## tantalum hafnium tin sulfide (Ta2HfSnS4) (space group P-6m2)
DFT-PBE results
near-Fermi-level density of states (DOS, window half-width ≈ 0.4 eV): 0.486 states/eV per atom

## Nb2Re2S3Se5 (space group P3m1)
optB86b-vdW results
near-Fermi-level density of states (DOS, window half-width ≈ 0.4 eV): 0.772 states/eV per atom

## Si2CGe (space group P3m1), at p = 8 GPa
DFT (LDA) results
near-Fermi-level density of states (DOS, window half-width ≈ 0.4 eV): 0.262 states/eV per atom

## Ru3Ni5Ge2Si2 (space group P3m1), under biaxial strain of +1.6% in the (0001) plane
DFT-r2SCAN results
near-Fermi-level density of states (DOS, window half-width ≈ 0.4 eV): 0.597 states/eV per atom